At the r²SCAN with HSE06's shift level, amorphous Zn29.3Sn13.8O56.9 (remark: a learned potential made the glass) shows a refractive index n at λ = 633 nm of 2.100.
At the r²SCAN with HSE06's shift level, amorphous Sn16.2Zn8.3Ge7.6Si4O63.9 (remark: a learned potential made the glass) shows a refractive index n at λ = 633 nm of 1.893.
At the r²SCAN with HSE06's shift level, amorphous In23.9Sn13.4O62.7 (remark: a learned potential made the glass) shows a refractive index n at λ = 633 nm of 2.121.
According to r²SCAN with HSE06's shift, amorphous In29.9Ge5.8Al3.1O61.2 (remark: a learned potential made the glass) has a refractive index n at λ = 633 nm of 2.041.